Within transition-state theory on RPBE//r²SCAN+rVV10, the etch step (*O)3SiCl + H2O(g) → (*O)3Si(OH) + HCl(g) (H2O replacing Cl) on α-cristobalite SiO₂(101) surface with 4.9 single silanols/nm² (cell area 1.63 nm²) (remark: r2SCAN+rVV10 missed its lab check on barriers; a higher saddle may lie on the way) is found to have a log10 reaction rate (s⁻¹ per free site, from gas, 1 Torr, 25 °C) of -13.7, a log10 reaction rate (s⁻¹ per free site, from gas, 1 Torr, 250 °C) of -7.2, a log10 reaction rate (s⁻¹ per free site, from gas, 1 Torr, 600 °C) of -3.6, a log10 of the elementary-step rate constant in s⁻¹ from the adsorbed state at T = 25 °C of -8.6, a log10 of the elementary-step rate constant in s⁻¹ from the adsorbed state at T = 250 °C of 0.3 and a log10 of the elementary-step rate constant in s⁻¹ from the adsorbed state at T = 600 °C of 4.9.
The reaction SnCl4(g) + H* → SnCl3* + HCl(g) (exchange with a surface group; the two bonds swap partners) at a surface Si atom on Si(001)-(2×1)-H surface (2.36 nm² supercell) was studied in transition-state theory on r²SCAN+rVV10 (remark: not checked against measurements; a higher saddle may lie on the way; other bonds change too), where its base-10 logarithm of the per-site rate (s⁻¹, per free site) of barrier crossing from the gas at 1 Torr and 400 °C equals -3.4, its base-10 logarithm of the per-site rate (s⁻¹, per free site) of barrier crossing from the gas at 1 Torr and 600 °C equals -2.1, its base-10 logarithm of the per-site rate (s⁻¹, per free site) of barrier crossing from the gas at 1 Torr and 800 °C equals -1.2, its base-10 logarithm of the per-site rate (s⁻¹, per free site) of barrier crossing from the gas at 1 Torr and 1000 °C equals -0.6, its log10 k_ads→TS (k in s⁻¹) at 400 °C equals 5.4 and its log10 k_ads→TS (k in s⁻¹) at 600 °C equals 7.1.
The reaction Ge2H6(g) + H* → GeH3* + GeH4(g) (exchange with a surface group; the molecule's Ge atom gives one of its own H atoms to the leaving group, and takes the surface's) at a surface Ge atom next to Ge on H-covered Si(001)-2×1 (2.36 nm² cell) was studied in transition-state theory on RPBE//r²SCAN+rVV10 (remark: not checked against measurements), where its base-10 logarithm of the per-site rate (s⁻¹, per free site) of barrier crossing from the gas at 1 Torr and 400 °C equals -9.0, its base-10 logarithm of the per-site rate (s⁻¹, per free site) of barrier crossing from the gas at 1 Torr and 600 °C equals -6.1, its base-10 logarithm of the per-site rate (s⁻¹, per free site) of barrier crossing from the gas at 1 Torr and 800 °C equals -4.3 and its base-10 logarithm of the per-site rate (s⁻¹, per free site) of barrier crossing from the gas at 1 Torr and 1000 °C equals -3.0.